cubic boron monoarsenide (F-43m), molybdenum-on-boron substitution (MoB) by r²SCAN => Q_Bader(Mo), q = +1 0.76 e, Q_Bader(Mo), q = 0 0.59 e, Q_Bader(Mo), q = -1 0.44 e
aluminium nitride (AlN), molybdenum interstitial defect (Mo_i) by r²SCAN => Q_Bader(Mo), q = +3 1.29 e, Q_Bader(Mo), q = +2 0.77 e, Q_Bader(Mo), q = +1 0.21 e, Q_Bader(Mo), q = 0 -0.36 e